DFT results

crystal, system, method, remark, result
baddeleyite-type hafnium oxide, "Hf_i defect, charge +1, spin 1/2, about C1 symmetry, nucleus: Hf with 7 O at 2.11 to 2.47 Å and 2 Hf at 2.56 to 2.72 Å, part of the defect and with the most spin", PBEsol on HSE06 geometries, -, spin density integrated over the atom's Voronoi cell 0.318 electrons
reaction Rh(acac)(cod)* → Rh(CH3C(O)CHC(CH2)O)(cod)* + H* on Rh(111) precovered with 10.2 Si per nm², "1.57 nm² cell, acac: acetylacetonate, cod: 1,5-cyclooctadiene", harmonic transition-state theory on r2SCAN+rVV10//rev-vdW-DF2, "the same calculation in rev-vdW-DF2 missed its lab check on clean surfaces' barriers; the barrier may be far too high, as the path may not begin at the reactant's lowest pose; only an estimate, as no saddle converged; the slab's lower magnetic state isn't used; may be too fast, as any rise to the separated fragments isn't counted", base-10 logarithm of the reactive sticking coefficient at 300 °C 0.0